vdW-DF2 run on Cs2KRhH6 (Fm-3m) (remark: without LO-TO splitting) finished: highest-frequency Γ mode without LO–TO splitting = 1660 cm^-1
DFT-r2SCAN run on BaSrBiAsO6 (R3) (remark: without LO-TO splitting) finished: highest-frequency Γ mode without LO–TO splitting = 689 cm^-1
DFT-r2SCAN run on γ''-NbNi3, under uniaxial strain of -0.5% in the [110] direction (remark: without LO-TO splitting) finished: highest-frequency Γ mode without LO–TO splitting = 249 cm^-1
DFT-r2SCAN run on NaRhF6 (R-3), -1.6% equibiaxial strain in (0001) (remark: without LO-TO splitting) finished: highest-frequency Γ mode without LO–TO splitting = 651 cm^-1
HISS run on Na2BaSrSb2 (P-4m2) (remark: without LO-TO splitting) finished: highest-frequency Γ mode without LO–TO splitting = 164 cm^-1
DFT-PBEsol run on MgSc2GeN4 (I-42m), at the lattice parameters of MgSc2SiN4 (remark: without LO-TO splitting) finished: highest-frequency Γ mode without LO–TO splitting = 720 cm^-1
DFT-HSE06 run on NiSi2 (Fm-3m), -2.25% biaxial strain in the (110) plane, other dimensions held (remark: without LO-TO splitting) finished: highest-frequency Γ mode without LO–TO splitting = 375 cm^-1
DFT-r2SCAN run on PdPtAgGa (I4/mmm), +1% equibiaxial strain in (001) (remark: without LO-TO splitting) finished: highest-frequency Γ mode without LO–TO splitting = 220 cm^-1
DFT-PBEsol run on CaSiAs2 (I-42d) (remark: without LO-TO splitting) finished: highest-frequency Γ mode without LO–TO splitting = 412 cm^-1
DFT (LDA) run on Sc2As (P4/nmm) (remark: without LO-TO splitting) finished: highest-frequency Γ mode without LO–TO splitting = 293 cm^-1
DFT-PBEsol run on hexagonal HfB2, under uniaxial strain of -1% in the [1-100] direction (remark: without LO-TO splitting) finished: highest-frequency Γ mode without LO–TO splitting = 851 cm^-1
MACE-MPA-0 (machine-learned potential) run on MgAs4O8 (P-1) (remark: without LO-TO splitting) finished: highest-frequency Γ mode without LO–TO splitting = 699 cm^-1